DFT results

Q: What does PBEsol+U give for sodium lanthanum titanate (NaLaTi2O6) (space group I-42m) (+2.4% biaxial strain in the (001) plane, other dimensions held)?
A: The computed smallest valence-to-conduction band gap at the same k-point is 2.263 eV.

Task: estimate the r²SCAN+rVV10 result for Bi2Zn intermetallic (space group I4/mmm).
Answer: average volume per atom 26.8 Å3/atom

Q: What does PBE+D3(BJ) give for ScNbN2I2 (space group P-6m2)?
A: The electronic DOS in a window of about ±0.2 eV centered on the Fermi energy is 0.613 states/eV per atom.

Task: estimate the PBE+D3(BJ) result for InB3N4 (space group Pmm2).
Answer: ρ_calc 3.700 g cm⁻³, ⟨dNN⟩ 1.509 Å, lattice parameter along the a axis 2.670 Å, unit cell dimension b 6.519 Å, c 5.242 Å and ⟨d⟩ from the In site to its 3 NNs 1.913 Å

Q: What does DFT-PBEsol give for barium calcium titanium oxide (BaCaTi2O6) (space group Pmm2) (on the lattice of BaPbTi2O6)?
A: The computed smallest valence-to-conduction band gap at the same k-point is 2.301 eV.

Task: estimate the DFT-r2SCAN result for ruthenium tungsten titanium oxide (RuWTi2O8) (space group Cm).
Answer: ⟨d⟩ from the Ru site to its 6 NNs 2.018 Å

Q: What does DFT-r2SCAN give for InSc2BN4 (space group Cm) (+1.5% biaxial strain in the (010) plane, other dimensions held) (remark: doubtful)?
A: The hole eff. mass (directional harmonic avg.) is 0.345 m_0.

Task: estimate the GFN1-xTB (tight binding) result for ordered Si0.5Ge0.3Sn0.2 (space group R3m) (at 1 GPa).
Answer: average volume per atom 24.0 Å3/atom

Task: estimate the DFT-PBEsol result for TiGeSi2N4O2 (space group P1) (+2% uniaxial strain along [010], other dimensions held) (remark: doubtful).
Answer: effective mass of electrons 1.43 m_0

Q: What does DFT-r2SCAN give for WMo2 intermetallic (space group P-3m1) (+1% biaxial strain in the (0001) plane, other dimensions held)?
A: The electronic DOS in a window of about ±0.2 eV centered on the Fermi energy is 0.508 states/eV per atom, the mean Fermi speed is 7.835 10⁵ m/s, the strain energy per atom is 5.976 meV per atom and the avg. in-plane stress (+ = tension) is 6.363 GPa.

Q: What does DFT (LDA) give for W2MoGeSi5 (space group Cm) (remark: doubtful: it includes the strain energy of another functional's geometry)?
A: The formation energy per atom is -0.40 eV per atom.

Task: estimate the DFT-PBEsol result for IrCoNiAl3 intermetallic (space group P4mm).
Answer: electronic DOS in a window of about ±0.2 eV centered on the Fermi energy 0.408 states/eV per atom, spin polarisation in the vicinity of the Fermi level 19.21 %, maximum local spin moment 0.460 Bohr magnetons, isotropically averaged Drude plasma energy 4.654 eV, free-carrier plasma energy in the ab plane 4.866 eV and ρ0λ averaged over transport directions 12.70 10⁻¹⁶ Ω m²

Q: What does DFT-PBE give for ZnGeO2 (space group P4mm)?
A: The computed smallest valence-to-conduction band gap at the same k-point is 2.247 eV.

Q: What does PBE+D3(BJ) give for Na4HgTl3 (space group P-4m2) (remark: doubtful)?
A: The electronic DOS in a window of about ±0.2 eV centered on the Fermi energy is 0.268 states/eV per atom.

Task: estimate the DFT-PBEsol result for YInSnMoS8 (space group I-4m2) (at 1.5 GPa).
Answer: ΔV/V0 -2.334 %

Q: What does WC give for Zr2FeNi3 intermetallic (space group R-3m)?
A: The electronic DOS in a window of about ±0.2 eV centered on the Fermi energy is 1.101 states/eV per atom, the spin polarisation in the vicinity of the Fermi level is -30.78 % and the maximum local spin moment is 0.986 Bohr magnetons.

Task: estimate the DFT (LDA) result for Ge2SiC (space group P-6m2) (remark: without LO-TO splitting).
Answer: highest phonon wavenumber at q = 0 (without LO–TO splitting) 505 cm⁻¹

Task: estimate the r²SCAN+D3(BJ) result for HfSnS2Se2 (space group P3m1).
Answer: effective mass of electrons 0.43 m_0

Q: What does GFN1-xTB (tight binding) give for NbSi4C5 (space group P3m1)?
A: The average volume per atom is 11.8 Å3/atom.

Q: What does HSE06@PBE give for Rb2LiRhF6 (space group P-3m1)?
A: The computed smallest valence-to-conduction band gap at the same k-point is 4.619 eV.

Task: estimate the DFT-PBE result for ZnHfO3 (space group R3c).
Answer: average volume per atom 11.9 Å3/atom

Task: estimate the LAK result for Ru4Ge3Si (space group R3).
Answer: formation energy per atom -0.36 eV per atom

Task: estimate the DFT-PBE result for iridium cobalt nickel silicide (Ir2CoNi5Si8) (space group Pm).
Answer: minimum first-shell coordination distance d_min of Co 2.262 Å and maximum first-shell bond length around cobalt 2.857 Å

Q: What does DFT-r2SCAN give for Fe3Pt2Ni (space group P4/mmm) (remark: not the ground state)?
A: The electronic DOS in a window of about ±0.2 eV centered on the Fermi energy is 0.892 states/eV per atom, the spin polarisation in the vicinity of the Fermi level is -71.39 % and the maximum local spin moment is 3.250 Bohr magnetons.